First-principles data

[a learned potential (on structures that it relaxed and DFT didn't)] orthorhombic FeLuO3 (space group Pnma, no. 62), ion: Li, by: interstitial, directions: 1: MLFF-predicted migration energy Em of Li_i along the easiest route = 1.13 eV